Computed values

La₃RhAl₃Sn₂ in P-62m was studied in DFT-PBEsol (remark: without LO-TO splitting), where its ω_max(Γ) equals 302 cm⁻¹. Within DFT-PBEsol, Sc₆Zr₂Ag in P-62m (remark: without LO-TO splitting) is found to have an ω_max(Γ) of 216 cm⁻¹. Within DFT-PBEsol, Ba2Sc2Sb2P in I4/mmm (remark: without LO-TO splitting) is found to have an ω_max(Γ) of 446 cm⁻¹. BaPd₂Ga in P6₃/mmc was studied in PET-OMat-S (machine-learned potential) (remark: without LO-TO splitting), where its ω_max(Γ) equals 185 cm⁻¹. Within vdW-DF3-opt2, Sc2InS in R3m (remark: without LO-TO splitting) is found to have an ω_max(Γ) of 359 cm⁻¹. InSnBi in F-43m was studied in PET-OMat-S (machine-learned potential) (remark: without LO-TO splitting), where its ω_max(Γ) equals 95 cm⁻¹. Pt₃Pd₂ in I4/mmm was studied in EAM (force field) (remark: without LO-TO splitting), where its ω_max(Γ) equals 186 cm⁻¹. BaAuGa2 in Cmcm was studied in PET-MAD-S 1.6 (machine-learned potential) (remark: without LO-TO splitting), where its ω_max(Γ) equals 177 cm⁻¹. Au₄Cu₅Zn in C2/m was studied in DFT-PBEsol (remark: without LO-TO splitting), where its ω_max(Γ) equals 206 cm⁻¹. Within DFT-PBEsol, Y₆AlSb₂ in P-62m (remark: without LO-TO splitting) is found to have an ω_max(Γ) of 285 cm⁻¹. Within DFT-PBEsol, Hf₅In in P-62m (remark: without LO-TO splitting) is found to have an ω_max(Γ) of 158 cm⁻¹. Ta₂RuN₃ in P-62m was studied in PET-OMAD-S (machine-learned potential) (remark: without LO-TO splitting), where its ω_max(Γ) equals 738 cm⁻¹. Within PET-OMAD-S (machine-learned potential), BeZnS₂ in Pmc2₁ (remark: without LO-TO splitting) is found to have an ω_max(Γ) of 580 cm⁻¹. InGa₄NAs₄ in R3m was studied in PET-MAD-S 1.6 (machine-learned potential) (remark: without LO-TO splitting), where its ω_max(Γ) equals 576 cm⁻¹. Within PET-OMat-S (machine-learned potential), CuIn2AsTe2 in I-4m2 (remark: without LO-TO splitting) is found to have an ω_max(Γ) of 197 cm⁻¹. ordered ZrNi₂In₀.₅Ga₀.₅ in P-3m1 was studied in MACE-MPA-0 (machine-learned potential) (remark: without LO-TO splitting), where its ω_max(Γ) equals 238 cm⁻¹. Within DFT-PBEsol, MnAgAl₂ in P4/mmm (remark: without LO-TO splitting) is found to have an ω_max(Γ) of 327 cm⁻¹. Within DFT-PBEsol, LaAu₃Ge in Cm (remark: without LO-TO splitting) is found to have an ω_max(Γ) of 220 cm⁻¹. InAl8 in I4/mmm was studied in DFT-PBEsol (remark: without LO-TO splitting), where its ω_max(Γ) equals 283 cm⁻¹. Within PET-MAD-S 1.6+D3(BJ) (machine-learned potential), RaSnF₆ in R-3 (remark: without LO-TO splitting) is found to have an ω_max(Γ) of 508 cm⁻¹. VMo₄Ge₃ in I4/mcm was studied in PET-MAD-S 1.6 (machine-learned potential) (remark: without LO-TO splitting), where its ω_max(Γ) equals 337 cm⁻¹. Within MACE-MPA-0 (machine-learned potential), NiCu₂Al₂ in Cm (remark: without LO-TO splitting) is found to have an ω_max(Γ) of 354 cm⁻¹. W₂MoSiC₄ in P3m1 was studied in SevenNet-l3i5 (machine-learned potential) (remark: without LO-TO splitting), where its ω_max(Γ) equals 872 cm⁻¹. NiCu₃Al₆ in P3m1 was studied in DFT-PBEsol (remark: without LO-TO splitting), where its ω_max(Γ) equals 376 cm⁻¹.